Simulation summary

According to rev-vdW-DF2, Na4H3F (Pm-3m) (-0.5% uniaxial strain along [110]) has an E_strain of 0.061 meV/atom and an applied uniaxial stress (σ > 0 for tension) of -0.279 GPa.
According to PBEsol, a freestanding sheet of CoI2 (constrained to the FeI2 lattice) has a mean nearest-neighbor separation of 2.655 angstrom, a thickness t measured between outermost atomic centres of 2.789 angstrom and an average nearest-neighbor distance at the 6-coordinate Co site of 2.655 angstrom.
According to r²SCAN, Sc3AlN4 (P21/m) has an a of 5.402 angstrom, a length of lattice vector b of 3.113 angstrom, a c-axis lattice parameter of 10.32 angstrom, a mass density of 4.232 g/cm³, a mean nearest-neighbor separation of 2.170 angstrom and an angle β between the conventional lattice vectors a and c of 99.69 deg.
According to HSE06@PBE, K5AgS3 (P-62m) (ε_biax = +1.5% in the (0001) plane) has a calculated bandgap of 2.07 eV.